Compound & System & Functional & Remark & Result \\
\hline
a-SiO2 & one CO molecule, at one cell's bottleneck, in a ring of 9 Si and 9 O atoms, centred 2.56 Å from the nearest atom of the undisturbed glass, closest contact C to O 2.74 Å & transition-state theory on r2SCAN+rVV10 & not checked against measurements; a learned potential made the glass; uncertain by an order of magnitude or more; a real film may be far more permeable & decadic logarithm of the gas permeability coefficient in mol·m⁻¹·s⁻¹·Pa⁻¹ for that cell at infinite dilution and 25 °C -15.1; decadic logarithm of the gas permeability coefficient in mol·m⁻¹·s⁻¹·Pa⁻¹ for that cell at infinite dilution and 200 °C -15.0; decadic logarithm of the gas permeability coefficient in mol·m⁻¹·s⁻¹·Pa⁻¹ for that cell at infinite dilution and 400 °C -14.8; decadic logarithm of the gas permeability coefficient in mol·m⁻¹·s⁻¹·Pa⁻¹ for that cell at infinite dilution and 900 °C -14.5 \\
organosilicate glass (SiCOH) with CH3/Si = 1 (Si22C22O33H66 model) & one HCl molecule & transition-state theory on rev-vdW-DF2 on r2SCAN+rVV10 geometries & not checked against measurements; the glass is a bond-switching model; may hold only below about 10^5 Pa; uncertain by an order of magnitude or more; a real film may be far more permeable; in some cells a lower path may be missing, or the top is approximate, as no saddle converged, or one of the path's saddles is unconfirmed, so the barrier may be too low & decadic logarithm of the gas permeability coefficient in mol/(m s Pa), low-concentration limit, 25 °C, median of 5 model cells -17.1 \\
porous organosilicate glass (SiCOH) with two methyl groups to three Si (modelled as Si27C18O45H54) & one HF molecule & transition-state theory on r2SCAN+rVV10 & not checked against measurements; the glass is a bond-switching model; may hold only below about 10^4 Pa; uncertain by an order of magnitude or more; a real film may be far more permeable; in some cells the top is approximate, as no saddle converged, or a lower path may be missing, or one of the path's saddles is unconfirmed, so the barrier may be too low & decadic logarithm of the gas permeability coefficient in mol/(m s Pa), low-concentration limit, 25 °C, median of 5 model cells -10.0 \\
amorphous TiO2 & one H2O molecule, at one cell's bottleneck, centred 2.04 Å from the nearest atom of the undisturbed glass, closest contact H to O 1.59 Å & transition-state theory on r2SCAN+rVV10 & not checked against measurements; a learned potential made the glass; for the intact gas, which may also react with the glass; the gas only turns or shifts at the saddle; a lower path may be missing; uncertain by an order of magnitude or more; a real film may be far more permeable & decadic logarithm of the gas permeability coefficient in mol·m⁻¹·s⁻¹·Pa⁻¹ for that cell at infinite dilution and 200 °C -32.0; decadic logarithm of the gas permeability coefficient in mol·m⁻¹·s⁻¹·Pa⁻¹ for that cell at infinite dilution and 400 °C -27.3 \\
hydrogenated amorphous silicon carbonitride (SiCN:H) with 39% H (modelled as Si36N22C28H54) & one N2 molecule, at one cell's bottleneck, centred 1.94 Å from the nearest atom of the undisturbed glass, closest contact N to H 2.20 Å & transition-state theory on r2SCAN+rVV10 & not checked against measurements; the glass is a bond-switching model; a lower path may be missing; uncertain by an order of magnitude or more; a real film may be far more permeable & decadic logarithm of the gas permeability coefficient in mol·m⁻¹·s⁻¹·Pa⁻¹ for that cell at infinite dilution and 25 °C -24.2; decadic logarithm of the gas permeability coefficient in mol·m⁻¹·s⁻¹·Pa⁻¹ for that cell at infinite dilution and 200 °C -20.7; decadic logarithm of the gas permeability coefficient in mol·m⁻¹·s⁻¹·Pa⁻¹ for that cell at infinite dilution and 400 °C -18.9 \\
amorphous sp²-bonded BN & one Xe atom, at one cell's bottleneck, in a ring of 7 B and 7 N atoms, centred 0.94 Å from the nearest atom of the undisturbed glass, closest contact Xe to N 2.58 Å & transition-state theory on r2SCAN+rVV10 & not checked against measurements; the glass is a bond-switching model; bonds of the glass change; uncertain by an order of magnitude or more; a real film may be far more permeable & decadic logarithm of the gas permeability coefficient in mol·m⁻¹·s⁻¹·Pa⁻¹ for that cell at infinite dilution and 25 °C -143.5; decadic logarithm of the gas permeability coefficient in mol·m⁻¹·s⁻¹·Pa⁻¹ for that cell at infinite dilution and 200 °C -95.9; decadic logarithm of the gas permeability coefficient in mol·m⁻¹·s⁻¹·Pa⁻¹ for that cell at infinite dilution and 400 °C -71.8 \\
a-SiN:H with 20 at.% H (Si44N62H26 model) & one H2O molecule & transition-state theory on r2SCAN on r2SCAN+rVV10 geometries & not checked against measurements; the glass is a bond-switching model; for the intact gas, which may also react with the glass; may be too low, as a cell with no path isn't counted; uncertain by an order of magnitude or more; a real film may be far more permeable; in some cells the gas reacts beyond the saddle & decadic logarithm of the gas permeability coefficient in mol/(m s Pa), low-concentration limit, 200 °C, median of 4 model cells -32.5; decadic logarithm of the gas permeability coefficient in mol/(m s Pa), low-concentration limit, 400 °C, median of 4 model cells -27.5 \\
a-SiO2 with OH:Si = 1:6 (Si36O75H6 cell) & one NH3 molecule, at one cell's bottleneck, in a ring of 11 Si and 11 O atoms, centred 2.04 Å from the nearest atom of the undisturbed glass, closest contact H to O 2.18 Å & transition-state theory on r2SCAN+rVV10 & not checked against measurements; the glass is a bond-switching model; may hold only below about 10^-1 Pa; one of the path's saddles is unconfirmed, so the barrier may be too low; a lower path may be missing; uncertain by an order of magnitude or more; a real film may be far more permeable & decadic logarithm of the gas permeability coefficient in mol·m⁻¹·s⁻¹·Pa⁻¹ for that cell at infinite dilution and 25 °C -13.8 \\
a-ZrO2 & one Ne atom, at one cell's bottleneck, centred 1.49 Å from the nearest atom of the undisturbed glass, closest contact Ne to O 2.19 Å & transition-state theory on r2SCAN+rVV10 & not checked against measurements; a learned potential made the glass; bonds of the glass change; uncertain by an order of magnitude or more; a real film may be far more permeable & decadic logarithm of the gas permeability coefficient in mol·m⁻¹·s⁻¹·Pa⁻¹ for that cell at infinite dilution and 25 °C -67.0; decadic logarithm of the gas permeability coefficient in mol·m⁻¹·s⁻¹·Pa⁻¹ for that cell at infinite dilution and 200 °C -47.3; decadic logarithm of the gas permeability coefficient in mol·m⁻¹·s⁻¹·Pa⁻¹ for that cell at infinite dilution and 400 °C -37.4 \\
organosilicate glass (SiCOH) with 25% of its bridges as Si-CH2-Si (Si32C16O48H32 model) & one HCl molecule, at one cell's bottleneck, in a ring of 10 Si, 3 C and 7 O atoms, centred 1.3 Å from the nearest atom of the undisturbed glass, closest contact H to O 1.71 Å & transition-state theory on r2SCAN+rVV10 & not checked against measurements; the glass is a bond-switching model; the top is approximate, as no saddle converged; uncertain by an order of magnitude or more; a real film may be far more permeable & decadic logarithm of the gas permeability coefficient in mol·m⁻¹·s⁻¹·Pa⁻¹ for that cell at infinite dilution and 200 °C -27.9; decadic logarithm of the gas permeability coefficient in mol·m⁻¹·s⁻¹·Pa⁻¹ for that cell at infinite dilution and 400 °C -24.2 \\
hydrogenated amorphous silicon carbide (SiC:H) with 42% H (modelled as Si40C44H60) & one Xe atom & transition-state theory on r2SCAN on r2SCAN+rVV10 geometries & not checked against measurements; the glass is a bond-switching model; uncertain by an order of magnitude or more; a real film may be far more permeable; in some cells the top is approximate, as no saddle converged & decadic logarithm of the gas permeability coefficient in mol/(m s Pa), low-concentration limit, 25 °C, median of 5 model cells -83.8; decadic logarithm of the gas permeability coefficient in mol/(m s Pa), low-concentration limit, 200 °C, median of 5 model cells -58.2; decadic logarithm of the gas permeability coefficient in mol/(m s Pa), low-concentration limit, 400 °C, median of 5 model cells -45.2 \\
Si30C10O55H30 supercell representing OSG (SiCOH) with 1 terminal methyl per 3 Si & one CH4 molecule, at one cell's bottleneck, centred 1.74 Å from the nearest atom of the undisturbed glass, closest contact H to H 2.02 Å & transition-state theory on r2SCAN+rVV10 & not checked against measurements; the glass is a bond-switching model; uncertain by an order of magnitude or more; a real film may be far more permeable & decadic logarithm of the gas permeability coefficient in mol·m⁻¹·s⁻¹·Pa⁻¹ for that cell at infinite dilution and 25 °C -16.4; decadic logarithm of the gas permeability coefficient in mol·m⁻¹·s⁻¹·Pa⁻¹ for that cell at infinite dilution and 200 °C -15.5; decadic logarithm of the gas permeability coefficient in mol·m⁻¹·s⁻¹·Pa⁻¹ for that cell at infinite dilution and 400 °C -15.0 \\
a-AlN & one H2 molecule & transition-state theory on r2SCAN+rVV10 & not checked against measurements; a learned potential made the glass; for the intact gas, which may also react with the glass; may be too low, as a cell with no path isn't counted; uncertain by an order of magnitude or more; a real film may be far more permeable & decadic logarithm of the gas permeability coefficient in mol/(m s Pa), low-concentration limit, 25 °C, median of 4 model cells -87.2; decadic logarithm of the gas permeability coefficient in mol/(m s Pa), low-concentration limit, 200 °C, median of 4 model cells -60.0; decadic logarithm of the gas permeability coefficient in mol/(m s Pa), low-concentration limit, 400 °C, median of 4 model cells -46.3 \\
borophosphosilicate glass with three B and two P to 14 Si (modelled as Si28B6P4O75) & one N2 molecule, at one cell's bottleneck, in a ring of 9 Si, 2 B and 11 O atoms, centred 1.99 Å from the nearest atom of the undisturbed glass, closest contact N to B 2.56 Å & transition-state theory on r2SCAN+rVV10 & not checked against measurements; the glass is a bond-switching model; uncertain by an order of magnitude or more; a real film may be far more permeable & decadic logarithm of the gas permeability coefficient in mol·m⁻¹·s⁻¹·Pa⁻¹ for that cell at infinite dilution and 25 °C -31.4; decadic logarithm of the gas permeability coefficient in mol·m⁻¹·s⁻¹·Pa⁻¹ for that cell at infinite dilution and 200 °C -25.3; decadic logarithm of the gas permeability coefficient in mol·m⁻¹·s⁻¹·Pa⁻¹ for that cell at infinite dilution and 400 °C -22.1; decadic logarithm of the gas permeability coefficient in mol·m⁻¹·s⁻¹·Pa⁻¹ for that cell at infinite dilution and 900 °C -18.8 \\
hydrogenated amorphous carbon with 36 atomic percent hydrogen (simulated as C96H54) & one H2O molecule, at one cell's bottleneck, in a ring of 26 C atoms, centred 1.39 Å from the nearest atom of the undisturbed glass, closest contact H to H 1.83 Å & transition-state theory on r2SCAN+rVV10 & not checked against measurements; the glass is a bond-switching model; may hold only below about 10^3 Pa; for the intact gas, which may also react with the glass; uncertain by an order of magnitude or more; a real film may be far more permeable & decadic logarithm of the gas permeability coefficient in mol·m⁻¹·s⁻¹·Pa⁻¹ for that cell at infinite dilution and 25 °C -43.0 \\
a-SiOC (9 at.% C, H-free, Si42C10O64 supercell) & one N2 molecule & transition-state theory on r2SCAN on r2SCAN+rVV10 geometries & not checked against measurements; the glass is a bond-switching model; for the intact gas, which may also react with the glass; uncertain by an order of magnitude or more; a real film may be far more permeable; in some cells the top is approximate, as no saddle converged & decadic logarithm of the gas permeability coefficient in mol/(m s Pa), low-concentration limit, 25 °C, median of 5 model cells -30.4; decadic logarithm of the gas permeability coefficient in mol/(m s Pa), low-concentration limit, 200 °C, median of 5 model cells -24.7; decadic logarithm of the gas permeability coefficient in mol/(m s Pa), low-concentration limit, 400 °C, median of 5 model cells -21.8; decadic logarithm of the gas permeability coefficient in mol/(m s Pa), low-concentration limit, 900 °C, median of 5 model cells -18.6 \\
a-Si4O5N2 & one CH4 molecule & transition-state theory on rev-vdW-DF2 on r2SCAN+rVV10 geometries & not checked against measurements; a learned potential made the glass; uncertain by an order of magnitude or more; a real film may be far more permeable & decadic logarithm of the gas permeability coefficient in mol/(m s Pa), low-concentration limit, 25 °C, median of 5 model cells -65.1; decadic logarithm of the gas permeability coefficient in mol/(m s Pa), low-concentration limit, 200 °C, median of 5 model cells -46.7; decadic logarithm of the gas permeability coefficient in mol/(m s Pa), low-concentration limit, 400 °C, median of 5 model cells -37.3; decadic logarithm of the gas permeability coefficient in mol/(m s Pa), low-concentration limit, 900 °C, median of 5 model cells -27.7 \\
amorphous SiCN:H with a hydrogen content of 21 at.% (simulation cell Si46N32C26H28) & one Kr atom, at one cell's bottleneck, in a ring of 6 Si, 3 C and 3 N atoms, centred 0.7 Å from the nearest atom of the undisturbed glass, closest contact Kr to H 2.34 Å & transition-state theory on r2SCAN+rVV10 & not checked against measurements; the glass is a bond-switching model; bonds of the glass change; uncertain by an order of magnitude or more; a real film may be far more permeable & decadic logarithm of the gas permeability coefficient in mol·m⁻¹·s⁻¹·Pa⁻¹ for that cell at infinite dilution and 25 °C -103.5; decadic logarithm of the gas permeability coefficient in mol·m⁻¹·s⁻¹·Pa⁻¹ for that cell at infinite dilution and 200 °C -70.7; decadic logarithm of the gas permeability coefficient in mol·m⁻¹·s⁻¹·Pa⁻¹ for that cell at infinite dilution and 400 °C -54.0 \\
a-Al2O3 & one Ne atom & transition-state theory on PBE0-D3(BJ) on r2SCAN+rVV10 geometries & not checked against measurements; a learned potential made the glass; uncertain by an order of magnitude or more; a real film may be far more permeable & decadic logarithm of the gas permeability coefficient in mol/(m s Pa), low-concentration limit, 25 °C, median of 5 model cells -64.4; decadic logarithm of the gas permeability coefficient in mol/(m s Pa), low-concentration limit, 200 °C, median of 5 model cells -45.7; decadic logarithm of the gas permeability coefficient in mol/(m s Pa), low-concentration limit, 400 °C, median of 5 model cells -36.3 \\
a-HfO2 & one H2 molecule & transition-state theory on r2SCAN+rVV10 & not checked against measurements; a learned potential made the glass; for the intact gas, which may also react with the glass; uncertain by an order of magnitude or more; a real film may be far more permeable; in some cells the gas reacts beyond the saddle, or a lower path may be missing & decadic logarithm of the gas permeability coefficient in mol/(m s Pa), low-concentration limit, 25 °C, median of 5 model cells -49.3; decadic logarithm of the gas permeability coefficient in mol/(m s Pa), low-concentration limit, 200 °C, median of 5 model cells -36.2; decadic logarithm of the gas permeability coefficient in mol/(m s Pa), low-concentration limit, 400 °C, median of 5 model cells -29.6 \\
amorphous SiBCN with 8% H (modelled as Si28B24N54C8H10) & one CO molecule & transition-state theory on rev-vdW-DF2 on r2SCAN+rVV10 geometries & not checked against measurements; the glass is a bond-switching model; may hold only below about 10^4 Pa; for the intact gas, which may also react with the glass; may be too low, as a cell with no path isn't counted; uncertain by an order of magnitude or more; a real film may be far more permeable & decadic logarithm of the gas permeability coefficient in mol/(m s Pa), low-concentration limit, 25 °C, median of 4 model cells -34.4 \\
a-SiOCN (11 at.% H, Si40O40N18C10H14 supercell) & one CH4 molecule, at one cell's bottleneck, in a ring of 9 Si, 2 C, 4 N and 3 O atoms, centred 1.66 Å from the nearest atom of the undisturbed glass, closest contact H to H 1.79 Å & transition-state theory on r2SCAN+rVV10 & not checked against measurements; the glass is a bond-switching model; uncertain by an order of magnitude or more; a real film may be far more permeable & decadic logarithm of the gas permeability coefficient in mol·m⁻¹·s⁻¹·Pa⁻¹ for that cell at infinite dilution and 200 °C -32.6; decadic logarithm of the gas permeability coefficient in mol·m⁻¹·s⁻¹·Pa⁻¹ for that cell at infinite dilution and 400 °C -27.4 \\
amorphous HfSiO4 & one He atom, at one cell's bottleneck, in a ring of 3 Hf, 2 Si and 5 O atoms, centred 2.01 Å from the nearest atom of the undisturbed glass, closest contact He to O 2.28 Å & transition-state theory on r2SCAN+rVV10 & not checked against measurements; a learned potential made the glass; uncertain by an order of magnitude or more; a real film may be far more permeable & decadic logarithm of the gas permeability coefficient in mol·m⁻¹·s⁻¹·Pa⁻¹ for that cell at infinite dilution and 25 °C -21.7; decadic logarithm of the gas permeability coefficient in mol·m⁻¹·s⁻¹·Pa⁻¹ for that cell at infinite dilution and 200 °C -18.6; decadic logarithm of the gas permeability coefficient in mol·m⁻¹·s⁻¹·Pa⁻¹ for that cell at infinite dilution and 400 °C -17.0; decadic logarithm of the gas permeability coefficient in mol·m⁻¹·s⁻¹·Pa⁻¹ for that cell at infinite dilution and 900 °C -15.3 \\